rVV10 predicts that GeSc2Se4 (R3m) has an E_f of -1.23 eV/atom.
HSE06 predicts that Cu1 P1 Pd1 (P4/nmm, no. 129) (remark: doubtful: it includes the strain energy of another functional's geometry) has an E_f of -0.22 eV/atom.
LAK gives Mg1 Sc2 Zr1 (P4mm, no. 99) an E_f of 0.00 eV/atom.
RPA@r2SCAN gives CaAg2Se2 (P-3m1) an E_f of -0.98 eV/atom.
MACE-MPA-0 (machine-learned potential) predicts that HfZrO4 (Pc) has an E_f of -3.63 eV/atom.
TM gives TaWRu3Co3 (P4mm) an E_f of -0.09 eV/atom.
PET-OMAD-S (machine-learned potential) gives Al1 N1 P1 Sb1 (P2221, no. 17) an E_f of -0.12 eV/atom.
r2SCAN gives In1 S4 Zr2 (P2/m, no. 10) an E_f of -1.54 eV/atom.
r2SCAN+D3(BJ) gives InGaSb2Se2Te4 (Pm) an E_f of -0.28 eV/atom.
r2SCAN predicts that Ag2MnSbS4 (I-42m) has an E_f of -0.38 eV/atom.
PET-OMat-S (machine-learned potential) gives As1 Ga1 In5 P5 (P3m1, no. 156) an E_f of -0.24 eV/atom.
rSCAN predicts that Ba1 Cl6 Cs2 Sr1 (P4/m, no. 83) (remark: doubtful: it includes the strain energy of another functional's geometry) has an E_f of -2.59 eV/atom.
PBEsol predicts that F6 Ga1 Pb1 Tl1 (P3, no. 143) has an E_f of -2.35 eV/atom.
WC predicts that Cu7 Ga1 (Fm-3m, no. 225) has an E_f of -0.06 eV/atom.
HSE06 gives La2 O6 Sc1 Y1 (P-6m2, no. 187) an E_f of -3.40 eV/atom.
PET-OMAD-S+D3(BJ) (machine-learned potential) gives Al2 Li1 Na1 Te4 (I-4, no. 82) an E_f of -0.55 eV/atom.
optB88-vdW predicts that Hf2 S3 Se3 Ti1 (P1, no. 1) (remark: doubtful: it includes the strain energy of another functional's geometry) has an E_f of -1.57 eV/atom.
MS-B86bl gives Cu3 Hf1 Ti2 (P-3m1, no. 164) (remark: doubtful: it includes the strain energy of another functional's geometry) an E_f of -0.13 eV/atom.
SCAN predicts that Ag1 Ca1 I1 Se1 (R-3m, no. 166) (remark: doubtful: it includes the strain energy of another functional's geometry) has an E_f of -1.34 eV/atom.
r2SCAN gives Hf3 Se1 Te2 (R32, no. 155) an E_f of -0.91 eV/atom.
HSE06 predicts that Cu1 S2 Sn1 (Pmna, no. 53) (remark: doubtful: it includes the strain energy of another functional's geometry) has an E_f of -0.04 eV/atom.
As measured, B2O3 (phase not stated) has a formation enthalpy of -1273 kJ/mol (298 K). r2SCAN+D3(BJ) predicts that beta-B2O3 (Cmc21) has an E_f of -2.55 eV/atom.
MS1 gives Hg7 S2 Se2 Te3 (C2/m, no. 12) (remark: doubtful: it includes the strain energy of another functional's geometry) an E_f of -0.02 eV/atom.
r2SCAN predicts that Cu1 Hf1 Pd1 Rh1 (Pmmm, no. 47) has an E_f of -0.71 eV/atom.
MACE-MPA-0 (machine-learned potential) predicts that HfZrCu (P4/nmm) has an E_f of -0.15 eV/atom.
rMS-RPBEl gives Au3 Ba2 Si1 (Pmm2, no. 25) an E_f of -0.64 eV/atom.
BLYP gives Rb3P (P63/mmc) an E_f of -0.36 eV/atom.
In the lab, MgTe (P63mc) shows a formation enthalpy of -208 kJ/mol (wurtzite (B4), 298 K). SevenNet-0 (machine-learned potential) predicts that wurtzite magnesium telluride (P63mc, no. 186) has an E_f of -0.90 eV/atom.
r2SCAN+rVV10 gives Ca2TeI2 (R-3m) an E_f of -2.04 eV/atom.
LDA predicts that S2 Se2 Sn1 W1 (P-6m2, no. 187) has an E_f of -0.43 eV/atom.
PBEsol predicts that Al2 B1 Ga1 Sb4 (Pm, no. 6) has an E_f of 0.09 eV/atom.
r2SCAN+D3(BJ) predicts that Cl4 O4 Sc3 V1 (Fmm2, no. 42) has an E_f of -3.04 eV/atom.